Calculated properties

Crystal; Case; Theory; Remark; Result
gaseous Te(tBu)Cl; name: (tert-butyl)chlorotellurium; binary-encounter-Bethe (BEB) theory on G0W0 levels//ωB97X-D3(BJ); not checked against measurements; "total electron-impact ionization cross section at 10 eV 0.678 Å²; total electron-impact ionization cross section at 12 eV 1.63 Å²; total electron-impact ionization cross section at 15 eV 4.22 Å²; total electron-impact ionization cross section at 20 eV 9.07 Å²; total electron-impact ionization cross section at 30 eV 15.6 Å²; total electron-impact ionization cross section at 50 eV 20.2 Å²"
gaseous CoI(CO); name: carbonyliodocobalt; binary-encounter-Bethe (BEB) theory on Hartree-Fock orbitals with an ωB97M-V threshold; "not checked against measurements; its ionization threshold is unsure"; "total electron-impact ionization cross section at 10 eV 0.531 Å²; total electron-impact ionization cross section at 12 eV 1.73 Å²; total electron-impact ionization cross section at 15 eV 3.43 Å²; total electron-impact ionization cross section at 20 eV 5.62 Å²; total electron-impact ionization cross section at 30 eV 8.60 Å²"